First-principles data

formula, space group, system, functional, remark, result
Ir atom inserted into amorphous Nb2O5, -, "charge +2, Fermi level at mid-gap, mean over cells' lowest sites", HSE06 on r2SCAN geometries, not checked against measurements; a learned potential made the glass; charge or spin leaves the guest in some cells; the glass settled further in some cells, solution energy (against a free Ir atom) -5.19 eV
Al2SbAs, #115, "S(As) center, an ordered alloy", HSE06 hybrid DFT, a further charge may be stable; this method missed its lab check, highest stable charge 1 e; lowest stable charge 0.00 e
rutile TiO2, P42/mnm, "Ta on Ti's site, charge 0, spin 1/2, about C2v symmetry, nucleus: Ti with 6 O at 1.86 to 2.03 Å, 2.86 Å from the atom with the most spin, the higher in isotropic coupling's size of 2 such", HSE06 hybrid DFT, "hardly checked against measurements for such a metal; the defect's images may have set the spin's place; the orbital term is left out, and may be large", axial ⁴⁷Ti hyperfine coupling b (A∥ = a + 2b) -1.02 MHz
TiC, #225, Sc(Ti) center, RPBE on r2SCAN geometries, not checked against measurements, solution energy (against bulk Sc and bulk Ti) 1.28 eV
β-Ga2O3, C2/m, "Li on Ga's site next to a vacancy of O, on the Ga site with 6 O neighbours at a mean 2.00 Å and the O site with 3 Ga neighbours at a mean 1.87 Å, net spin 1 μB at charge -1 and 0 μB at charge -2, in a metastable form at charge -1", HISS, one charge is never the lowest (negative U); the host also self-traps holes; such values missed their lab check, vertical emission energy if radiative (hole capture at charge -2) 1.81 eV; vertical photoionization energy (hole release from charge -1) 4.88 eV
Si, -, "nearest-neighbor In(Si)–Fe(i) pair, net spin 4 μB at charge +1 and 3 μB at charge 0", HISS, such values missed their lab check, vertical emission energy if radiative (electron capture at charge +1) 1.08 eV; vertical photoionization energy (electron release from charge 0) 1.24 eV; vertical emission energy if radiative (hole capture at charge 0) 0.18 eV; vertical photoionization energy (hole release from charge +1) 0.35 eV
monoclinic ZrO2, #14, "Fe(Zr) center, net spin 6 μB at charge +2 and 5 μB at charge +1", DD-r2SCAN, "the host also self-traps holes; from an extrapolated curve; such barriers missed their lab check, and real ones can be far lower", classical capture barrier from the configuration-coordinate curves (hole capture at charge +1) 0.03 eV; Marcus capture barrier (hole capture at charge +1) 0.03 eV
tellurobismuthite (Bi2Te3), -, "As(Te) center, on the 6c site with 3 Bi + 2 Te neighbours at a mean 3.36 Å", HSE06 hybrid DFT, a charge may not be stable; a further charge may be stable; this method missed its lab check, highest stable charge 1 e
"initially bare Au(111), after adsorbing 20.6 F per nm²", -, "removal of one surface atom as AuF3(g), 0.87 nm² cell", RPBE//r2SCAN+rVV10, "not checked against measurements; a rebuilt layer, which a real surface needn't reach; an upper bound", "removal energy (at the easiest site found, with any ligands taken from the surface) 1.48 eV"
atomic fluorine adsorbed on iridium (111) with nitrogen preadsorbed at 3.9 atoms/nm², -, 1.03 nm² cell, r2SCAN+rVV10//rev-vdW-DF2, the same calculation in rev-vdW-DF2 missed its lab check on clean surfaces, adsorption energy (negative if bound) -3.51 eV; change in adsorption energy from the clean surface (positive if weaker) 0.00 eV
adsorbate-free Al(111), -, "B atom (in BH2; bonded to 2 H, and to 3 Al of the surface) of the adsorbed product of the step BH3 → BH2* + H*, coverage 0.91 per nm²", PBEsol ΔSCF on r2SCAN+rVV10 geometries, not checked against measurements; the product may have lower forms, "core-level B 1s binding-energy shift (relative to B bonded to 3 H in gaseous BH3, after adding the adsorbate-free surface's work function) -6.28 eV"
a-InGaZnO (In:Ga:Zn = 2:3:1), -, "O atom (neighbours Ga at 1.80 Å (which has 4 O), Ga at 1.85 Å (4 O), In at 2.28 Å (5 O); 3.38 Å from the defect) at an O vacancy (charge +2; the missing O was bonded to 1 In and 2 Ga; nearest metals Ga at 2.4 Å, In at 2.5 Å, Ga at 3.4 Å, In at 3.4 Å and Ga at 3.4 Å)", LAK on r2SCAN geometries, such values missed their lab check; a learned potential made the glass; includes a lasting rearrangement of the glass, quadrupole coupling C_Q of ¹⁷O 3.27 MHz; field-gradient asymmetry η 0.10
α-Al2O3, -, "Ta(i) center, charge +2, spin 1/2, about Ci symmetry, nucleus: Al with 6 O at 1.80 to 2.01 Å, 2.9 Å from the atom with the most spin, mean of 2 alike", HSE06 hybrid DFT, this charge is never the stable one; the isotropic part lacks core polarization, principal ²⁷Al hyperfine value (smallest in size) 8.21 MHz; principal ²⁷Al hyperfine value (middle in size) 8.46 MHz; principal ²⁷Al hyperfine value (largest in size) 10.1 MHz
"perovskite CaTiO3 where K substitutes for 4 Ca and Ta substitutes for 4 Ti, per 8 formula units", -, "one quasi-random cell, stress-free, space group P1, pseudocubic axes a ≤ b ≤ c", PBEsol on r2SCAN+rVV10 geometries, not checked against measurements, mean Born effective charge of Ti along a 6.92 e; mean Born effective charge of Ti along b 6.67 e; mean Born effective charge of Ti along c 6.60 e; mean Born effective charge of Ta along a 8.21 e; mean Born effective charge of Ta along b 8.15 e; mean Born effective charge of Ta along c 7.90 e
amorphous indium gallium oxide with an atomic In:Ga ratio of 1:5, -, "Ga atom (with a share of the trapped electrons; neighbours O at 1.90, 1.96 and 2.08 Å; nearest metal In at 2.66 Å; 1.69 Å from the defect) at an O vacancy holding one H (charge -1; as H on metal; the missing O was bonded to 1 In and 2 Ga; nearest metals Ga at 1.7 Å, In at 1.9 Å, Ga at 2.1 Å, Ga at 3.1 Å and Ga at 3.6 Å)", r2SCAN meta-GGA, "such values missed their lab check; a learned potential made the glass; metals trap two of the electrons, and in HSE06 such forms are almost never as stable as charge +1", quadrupole coupling C_Q of ⁷¹Ga -37.5 MHz; field-gradient asymmetry η 0.43
elementary step CH3CH2I* → CH3CHI* + H* on Rh(111) precovered with 1.9 cyclopentadienyl groups per nm², -, 1.57 nm² cell, harmonic transition-state theory on RPBE//rev-vdW-DF2, "only an estimate, as no saddle converged; may be too fast, as any rise to the separated fragments isn't counted; a reactant or product has no intact minimum; further bonds break past the saddle; the reactant is unbound in this method, so this means little", log10 of the forward rate constant in s⁻¹ (200 °C) 6.9; log10 of the forward rate constant in s⁻¹ (300 °C) 7.9; log10 of the forward rate constant in s⁻¹ (400 °C) 8.6